Simulation summary

With HSE06-D3(BJ)//r²SCAN+rVV10, we obtain for the etch step (*O)3HfF + HF(g) + H2O(g) → (*O)2HfF2···*OH + H2O(g) (HF adding across the Hf-O back bond, with H2O as the proton's relay; Hf in place of the reacting Si atom) on α-cristobalite SiO2(101) surface with 4.9 single silanols/nm² (1.63 nm² surface cell) (remark: not checked against measurements) a ΔE_rxn with reactants and products at infinite separation of -0.89 eV, a ΔE on going from isolated reactants to isolated products at the preferred site among those tested of -1.23 eV and an adsorbed product complex energy with respect to the isolated reactants of -1.72 eV. Calculations on the reaction [C6H6N]* + Hf(NMe2)4 → NMe2* + [C6H6N]Hf(NMe2)3 (Hf(NMe2)4 = tetrakis(dimethylamido)hafnium) at a full inhibitor layer of aniline (bound by aniline + OH* → C6H6N* + H2O; 2.7 per nm²) on Mo native oxide, modeled as a-MoO3 with 4.1 OH/nm² (1.46 nm² supercell) with rev-vdW-DF2//r²SCAN+rVV10 (remark: not checked against measurements; a structure isn't fully relaxed; one patch of a glass that a learned potential made) yield a ΔE, separated reactants → adsorbed products of -0.67 eV. With RPBE//rev-vdW-DF2, we obtain for the reaction Mo(CH2CHCH2)Cp(CO)2* → Mo(CH2CHCH)Cp(CO)2* + H* on Mo(110) (remark: this method puts whole depositions too far uphill) an energy change of the surface reaction, each species adsorbed on its own of -1.17 eV. With RPBE//rev-vdW-DF2, we obtain for dissociation of adsorbed N2 into 2 adsorbed N atoms on Al/Sc-terminated Al3Sc(111) (remark: not checked against measurements) an energy change of the surface reaction, each species adsorbed on its own of -1.86 eV. Calculations on the reaction C4H4N* + H2O → pyrrole + OH* at a full inhibitor layer of pyrrole (bound by pyrrole → C4H4N* + ½ H2; 4.0 per nm²) on bare copper(111) (1.48 nm² supercell) with r²SCAN+rVV10 (remark: this method missed its lab check on layers' densities and losses; other bonds change too) yield a reaction energy between isolated reactants and isolated products of 0.61 eV and a gaseous product desorption energy of 1.08 eV. Calculations on the bond-breaking step that turns adsorbed CH2NH2 into adsorbed CH2NH plus hydrogen adatom on Ni/Si-terminated NiSi(111) with RPBE//rev-vdW-DF2 (remark: not checked against measurements) yield an energy change of the surface reaction, each species adsorbed on its own of -0.49 eV. Calculations on the transformation of surface-bound Mo(NH2)Br4 into surface-bound Mo(HBr)(NH)Br3 on the Mo/N-terminated (001) facet of β-phase Mo2N with r²SCAN+rVV10//rev-vdW-DF2 (remark: this method puts whole depositions too far uphill; may include the slab's own magnetism) yield an energy change of the surface reaction, each species adsorbed on its own of 1.79 eV. With r²SCAN+rVV10, we obtain for the reaction SiH2I2 → SiHI* + H* + I* (in which further bonds part too) on bare W(110) (1.13 nm² cell) (remark: not checked against measurements; other bonds change too) a ΔE, separated reactants → adsorbed products of -5.45 eV. With r²SCAN+rVV10, we obtain for the reaction MoO2Cl2 → MoO2Cl* + Cl* (dissociative adsorption) on adsorbate-free Al(111) (1.10 nm² surface cell) (remark: not checked against measurements; a structure isn't fully relaxed) a reaction energy from separated reactants to product of -2.32 eV. Calculations on the bond-breaking step that turns adsorbed NH2 into adsorbed NH plus hydrogen adatom on Al/Ni-terminated NiAl(110) with RPBE//rev-vdW-DF2 (remark: not checked against measurements) yield an energy change of the surface reaction, each species adsorbed on its own of -0.01 eV. With r²SCAN+rVV10, we obtain for the reaction Hf(NMe2)4 → C8H23HfN4* + H* (by C-H scission; Hf(NMe2)4 = tetrakis(dimethylamido)hafnium) at a full inhibitor layer of 3-hexyne (bound by hexyne → C6H9* + H*; 2.6 per nm²), less one molecule per cell, on bare C54-TiSi2(001) (1.57 nm² cell) (remark: not checked against measurements; the slab has a lower form) a ΔE, separated reactants → adsorbed products of -1.72 eV. Calculations on the reaction COH* → OH* + C* on Rh(111) precovered with 6.0 O per nm² (1.01 nm² cell) with r²SCAN+rVV10//rev-vdW-DF2 (remark: not checked against measurements; the slab's lower magnetic state isn't used) yield an energy change of the surface reaction, each species adsorbed on its own of 1.00 eV. With rev-vdW-DF2//r²SCAN+rVV10, we obtain for the etch step *OH + *OH → *O + H2O(g) (H2O forming from OH and a neighbouring OH; once the site has reacted with 2 HBr) on unmodified (001) face of monoclinic-phase HfO2 (1.06 nm² surface cell) (remark: not checked against measurements; the initial surface may have a lower form; the surface is metastable, as it has a lower form) a reaction energy with the separated products as the final state of 1.66 eV. Calculations on the reaction Si-C + H2 → Si-H + H-C of one molecule with one Si-C bond in SiCO glass without hydrogen (carbon content 9 at.%, represented by Si42C10O64) (reaction at Si having 2 Si–O and 2 Si–C bonds, cleaving a representative 1.92 Å bond to C that is 4-fold coordinated by Si at 100°, 110° and 113° to the cleaved bond) with rev-vdW-DF2 on r²SCAN+rVV10 geometries (remark: the same calculation in r2SCAN+rVV10 missed its lab check on reaction energies; the glass is a bond-switching model) yield a ΔE_rxn (vs. free molecule + empty glass, negative = favourable) of 1.24 eV. Calculations on ring-opening reaction of cyclo[CCCCHCHCH]* to adsorbed CCHCHCHCC over Ru(10-15) with r²SCAN+rVV10//rev-vdW-DF2 (remark: not checked against measurements) yield an energy change of the surface reaction, each species adsorbed on its own of -1.15 eV. With HSE06-D3(BJ)//r²SCAN+rVV10, we obtain for the etch step CCl4(g) → CCl3 (near the surface, with no covalent bond to it) + Cl (on 3 Mo) (CCl4 breaking its C-Cl bond) on monolayer MoS2, with one top S in 16 missing (1.40 nm² surface cell) (remark: not checked against measurements; the path was followed in a higher electronic state) a reaction energy relative to the separated reactants of -1.22 eV. Calculations on the reaction PH2* → PH* + H* (decomposition of an adsorbed fragment; the group's H moves to a surface As atom that is three or more bonds from its site, and its P atom bonds to a surface Ga atom that is two bonds from its site) at a threefold atom at the trench's edge and the dimer atom that it bears (Ga-PH2 and As-H) on otherwise clean (001) surface of GaAs in the β2(2×4) structure (2.55 nm² surface cell) with RPBE//r²SCAN+rVV10 (remark: not checked against measurements) yield an E_rxn of 0.89 eV. Calculations on the reaction pyridine → C5H5N(H)* (in which the surface's O-H bond parts, with what it took from the surface in brackets) on amorphous TiO2 with 4.1 OH per nm² (1.46 nm² cell) with ωB97M-V//r²SCAN+rVV10 (remark: not checked against measurements; one patch of a glass that a learned potential made) yield a ΔE, separated reactants → adsorbed products of -1.44 eV. Calculations on the reaction Hdmap* → dmap* + H* on Ni-terminated δ-Ni2Si(100) (axes b < a < c) (Hdmap: 1-dimethylamino-2-propanol, dmap: 1-dimethylamino-2-propoxide) with r²SCAN+rVV10//rev-vdW-DF2 (remark: not checked against measurements) yield an energy change of the surface reaction, each species adsorbed on its own of -0.42 eV. Calculations on bond cleavage in Ta(NH)Cl* yielding Ta(NH)* + Cl* on ε-TaN(10-11) terminated by N atoms with rev-vdW-DF2 (remark: this method puts whole depositions too far uphill) yield an energy change of the surface reaction, each species adsorbed on its own of 0.25 eV. With optB88-vdW//rev-vdW-DF2, we obtain for the dissociation step *CCHCH2CC → *CCH2CHC + *C on the (111) facet of Ir (remark: not checked against measurements) an energy change of the surface reaction, each species adsorbed on its own of -0.25 eV. Calculations on the reaction Si-H* + EtOH → Si-OEt* + H2 (EtOH = ethanol) on Si(100)-(2×1) with H-Si-Si-H surface dimers (one H per dimer atom) (1.18 nm² supercell) with rev-vdW-DF2//r²SCAN+rVV10 (remark: not checked against measurements) yield a ΔE, separated reactants → adsorbed products of -0.87 eV, a reaction energy between isolated reactants and isolated products of -0.81 eV and a gaseous product desorption energy of 0.06 eV. Calculations on the reaction CHNC(CH3)NC* → CNC(CH3)NC* + H* on Co(0001) with optB88-vdW//rev-vdW-DF2 (remark: not checked against measurements) yield an energy change of the surface reaction, each species adsorbed on its own of -0.53 eV. Calculations on the reaction H* + H* → H2(g) (recombinative desorption) at the two atoms of one dimer (Si-H and Si-H) on Si0.25Ge0.75(001)-2×1:H (2.51 nm² surface cell) with r²SCAN+rVV10 (remark: not checked against measurements; one random arrangement of the alloy) yield an energy change of reaction, final state = separated products of 2.16 eV, a reaction energy to the adsorbed products, before desorption of 2.12 eV and a ΔE_des of the gaseous product of 0.04 eV.